Compound & Space group & Case & Functional & Remark & Result \\
\hline
NiKO₆I & P312, #149 & uniaxial strain ∥ [0001]: +2.4%, transverse dimensions constant & vdW-DF-C09 & doubtful & electron effective mass 2.83 m_0 \\
Fr₃HI₂ & P3̄m1, #164 & - & HSEsol & - & calculated VBM–CBM gap 3.46 eV \\
LaMnSb2 & P4/nmm & - & r²SCAN & - & volume per atom 26.7 Å³ per atom \\
RhCu₂Br₆ & R3̄, #148 & - & rVV10 & without LO-TO splitting & maximum zone-center phonon frequency (no LO-TO splitting) 234 cm^-1 \\
ScTaCo4Ga2 & P-6m2 & - & PBEsol+DMFT & - & calculated VBM–CBM gap 0.00 eV \\
ordered Cs₂Rb₂Zn₀.₅Hg₀.₅Bi₂ & C2/m, #12 & 0.5 GPa & WC & doubtful & hole effective mass (harmonic mean over directions) 1.106 m_0 \\
α-CO & P213 & - & DD-RSH-CAM & - & calculated VBM–CBM gap 12.99 eV \\
Al₃Sc₂SiGe & P1̄, #2 & ordered, space group P1̄, 100% unlike pairs & GGA-PBEsol & - & heat of formation -0.55 eV per atom \\